We ran r²SCAN + SOC on Cr1 Cu2 Te4 in P4̄2m, no. 111 and found that its orbital contribution to the Te magnetic moment with spins oriented along the c axis is 0.027 μ_B and its Te orbital magnetic moment (spin quantization axis along a) is 0.018 μ_B. We ran r²SCAN on NbRuRhAu in Pmmm and found that its unsigned quadrupole coupling constant (QCC) of Au is 42.3 MHz and its max. NQR freq. (Au) is 22.6 MHz. We ran r²SCAN + SOC on stibnite Sb₂S₃ in Pnma, no. 62 and found that its Seebeck coefficient S of the undoped material at 600 K is -588 μV/K. We ran r²SCAN with HSE06 band edges on a tungsten-on-tantalum substitution (WTa) in wolframite InTaO₄ (in the growth that favours it most) and found that its ΔHf (EF = E_VBM + Eg/2) is -0.95 eV. We ran HSE06 on Cl8 Fe2 Na1 Sr1 in C2/m, no. 12 and found that its maximum absolute site-projected moment within Fe spheres is 4.07 μ_B and its maximum absolute site-projected moment within Cl spheres is 0.21 μ_B. We ran r²SCAN on CaH2P2O7 in C2/c (at 300 K) and found that its grain-interior phonon thermal conductivity parallel to a at 100 nm grain size is 3.2 W/m-K, its κL ∥ b (within one 100 nm grain) is 2.7 W/m-K and its single-grain lattice thermal conductivity κl (c axis, 100 nm grain) is 2.5 W/m-K. We ran r²SCAN with HSE06 band edges on an aluminum-on-hafnium substitution (AlHf) in Hf1 O7 Si2 Sn1 in C2, no. 5 (in the growth that favours it most) and found that its formation energy at the VBM for charge state +1 is -0.01 eV and its formation energy at the VBM for charge state -1 is 2.25 eV. When Au1 Ba1 Se3 Y1 in C2/m, no. 12 is calculated with r²SCAN+rVV10, the EFG tensor eigenvalue Vzz for Au is 11.9 ×10²¹ V/m², the ηQ(Au) is 0.26, the unsigned quadrupole coupling constant (QCC) of Au is 157 MHz and the max. NQR freq. (Au) is 79.6 MHz. When Co3 Pt1 Sc4 in R3̄m, no. 166 is calculated with r²SCAN, the EFG tensor eigenvalue Vzz for Pt is -2.05 ×10²¹ V/m² and the ηQ(Pt) is 0.00. When Fe1 Pd1 in P4/nmm, no. 129 is calculated with r²SCAN + SOC, the orbital contribution to the Fe magnetic moment with spins oriented along the c axis is 0.056 μ_B, the orbital contribution to the Pd magnetic moment with spins oriented along the c axis is 0.034 μ_B and the Fe orbital magnetic moment (spin quantization axis along a) is 0.040 μ_B. We ran r²SCAN+rVV10 on Hg2 In1 Rb1 S4 in I222, no. 23 and found that its EFG tensor eigenvalue Vzz for Hg is -67.4 ×10²¹ V/m² and its ηQ(Hg) is 0.12. When Fr4 O4 Rh1 in C2/m, no. 12 is calculated with r²SCAN + SOC, the MCA constant is 0.59 MJ/m³ and the magnetocrystalline anisotropy (MCA) is 0.84 meV per magnetic atom.